* AlN(10-10) slab, 8.1 Å film: LDA conduction band minimum below the vacuum level 3.07 eV [experiment: AlN (wurtzite, P63mc): electron affinity 1.9 eV (298 K)]
* K2RhF6, (10-10) thin film, about 10 Å thick, with Cs for the outermost K: r²SCAN conduction band minimum below the vacuum level 4.48 eV